Simulation summary

When the (211) surface of FeAl3 (P4/mmm) is calculated with r2SCAN, the surface energy is 1.37 J/m2. When a (111)-oriented surface of Fe13Si2 (P-1) is calculated with r2SCAN, the surface energy is 2.49 J/m2.